Calculated properties

Ti6In2N (P-3m1), (10-10) surface plane, 10.2-Å-thick slab; r²SCAN; surface energy γ 1.71 J m⁻²
ZnSe (R3m), (11-20) surface, 9.9 Å film; r²SCAN; surface energy γ 0.39 J m⁻²; vs measured: ZnSe (F-43m): surface energy = 0.6 J/m² ((110) face, fracture energy, fracture experiments)
Sc3Ir2Co (P-3m1), (10-10) surface plane, 3.9-Å-thick slab; GGA-PBEsol; surface energy γ 1.88 J m⁻²
RuCo2Ni (P-6m2), (11-20) surface, 7.7 Å film; LDA (remark: doubtful: it includes the strain energy of another functional's geometry); surface energy γ 3.32 J m⁻²
Fe4Pd4Ni (I4/mmm), (110) surface, 11.4 Å film; HSEsol (remark: doubtful: it includes the strain energy of another functional's geometry); surface energy γ 1.75 J m⁻²
ScZr2Ni2 (P4/mbm), (100) surface plane, 14.5-Å-thick slab; HSE (remark: doubtful: it includes the strain energy of another functional's geometry); surface energy γ 1.65 J m⁻²
BaSrPdAg (F-43m), (110) surface plane, 13.5-Å-thick slab; PET-OMAD-S (machine-learned potential); surface energy γ 0.42 J m⁻²
Pb3Se2Te (P-3m1), (11-20) surface, 8.8 Å film; vdW-DF2 (remark: doubtful: it includes the strain energy of another functional's geometry); surface energy γ 0.31 J m⁻²
YRu2GeSi (I4mm), (100) surface, 4.2 Å film; r²SCAN+rVV10 (remark: doubtful: it includes the strain energy of another functional's geometry); surface energy γ 2.37 J m⁻²
InSn3 (P-6m2), (11-20) surface, 8.2 Å film; GGA-PBEsol; surface energy γ 0.49 J m⁻²
delafossite ScCuO2 (R-3m), (11-20) surface plane, 8.0-Å-thick slab; LDA (remark: doubtful: it includes the strain energy of another functional's geometry); surface energy γ 1.38 J m⁻²
SrPO3F (P21/c), (001) surface plane, 6.9-Å-thick slab; GGA-PBEsol; surface energy γ 0.28 J m⁻²
La2O3 (R-3c), (0001) surface, 7.7 Å film; GGA-PBEsol; surface energy γ 1.03 J m⁻²
CaCo2Si2N (I4/mmm), (100) surface plane, 7.4-Å-thick slab; HSE (remark: doubtful: it includes the strain energy of another functional's geometry); surface energy γ 1.85 J m⁻²
MoAs2 (C2/m), (110) surface plane, 6.1-Å-thick slab; HSE (remark: doubtful: it includes the strain energy of another functional's geometry); surface energy γ 1.27 J m⁻²
Nb5Mo (Cmmm), (010) surface plane, 20.5-Å-thick slab; LDA (remark: doubtful: it includes the strain energy of another functional's geometry); surface energy γ 2.58 J m⁻²
Pd4Te (P-421c), (110) surface plane, 7.6-Å-thick slab; HISS (remark: doubtful: it includes the strain energy of another functional's geometry); surface energy γ 1.20 J m⁻²
MgTaGe (P4/nmm), (100) surface plane, 11.9-Å-thick slab; r²SCAN; surface energy γ 1.76 J m⁻²
ThIrAl (P-62m), (10-10) surface plane, 18.5-Å-thick slab; MS0 (remark: doubtful: it includes the strain energy of another functional's geometry); surface energy γ 1.69 J m⁻²
RbCaCl3 (I4/mcm), (100) surface plane, 3.7-Å-thick slab; CHGNet 0.3.0 (machine-learned potential); surface energy γ 0.23 J m⁻²
Sc2Mn2CSi2 (I4/mmm), (100) surface plane, 3.8-Å-thick slab; PET-OMat-S (machine-learned potential); surface energy γ 1.65 J m⁻²
BaPt2In (P63/mmc), (10-10) surface plane, 4.0-Å-thick slab; HSE (remark: doubtful: it includes the strain energy of another functional's geometry); surface energy γ 1.02 J m⁻²
SrPtSb (P-6m2), (11-20) surface plane, 9.0-Å-thick slab; PET-MAD-S 1.6 (machine-learned potential); surface energy γ 0.90 J m⁻²
Zr2NbRh (P4/mmm), (110) surface plane, 4.7-Å-thick slab; GGA-PBEsol; surface energy γ 1.83 J m⁻²